Computed values

At the r²SCAN level, ZrVB3 [Cmcm] shows an ε2 at 0.5 eV excluding the intraband (Drude) term of 64, an ε2 at 0.75 eV excluding the intraband (Drude) term of 44, an ε2 at 1 eV excluding the intraband (Drude) term of 36, an ε2 at 1.25 eV excluding the intraband (Drude) term of 31, an ε2 at 1.5 eV excluding the intraband (Drude) term of 27 and an ε2 at 2 eV excluding the intraband (Drude) term of 21.
According to r²SCAN, Mg2Pt2In [Immm] has an ε2 at 0.5 eV excluding the intraband (Drude) term of 60, an ε2 at 0.75 eV excluding the intraband (Drude) term of 29, an ε2 at 1 eV excluding the intraband (Drude) term of 12, an ε2 at 1.25 eV excluding the intraband (Drude) term of 7.1, an ε2 at 1.5 eV excluding the intraband (Drude) term of 4.7 and an ε2 at 2 eV excluding the intraband (Drude) term of 4.8.
According to r²SCAN, BaPt2Si4 [I4/mmm, #139] has an ε2 at 3 eV excluding the intraband (Drude) term of 8.1 and an ε2 at 5 eV excluding the intraband (Drude) term of 6.8.
At the r²SCAN level, Y3Rh7Zn2 [R-3m] shows an ε2 at 0.5 eV excluding the intraband (Drude) term of 110, an ε2 at 0.75 eV excluding the intraband (Drude) term of 68, an ε2 at 1 eV excluding the intraband (Drude) term of 57, an ε2 at 1.25 eV excluding the intraband (Drude) term of 54, an ε2 at 1.5 eV excluding the intraband (Drude) term of 42 and an ε2 at 2 eV excluding the intraband (Drude) term of 26.